Computed values

| Compound | Theory | Remark | ΔEr (each adsorbed species calculated separately) [eV] |
|---|---|---|---|
| the reaction RuO(EtCp)* → RuO* + (EtCp)* on Ru(10-15) | rev-vdW-DF2 | this method puts whole depositions too far uphill | -0.39 |
| reaction Mo(CH3NCH2)(N(CH3)2)3* → Mo(N(CH3)2)3* + CH3NCH2* on Mo(111) | optB88-vdW//rev-vdW-DF2 | this method puts whole depositions too far uphill | -2.38 |